First-principles data

r²SCAN gives monoclinic LiAc$_{2}$RuO$_{6}$ (P2$_{1}$/c) a mean Bader charge (Li) of 0.90 e, a mean Bader charge (Ac) of 2.29 e, a mean Bader charge (Ru) of 2.05 e and a mean Bader charge (O) of -1.26 e. r²SCAN predicts that triclinic Nb$_{7}$O$_{13}$ (P$\bar{1}$) has a mean Bader charge (Nb) of 2.32 e and a mean Bader charge (O) of -1.25 e.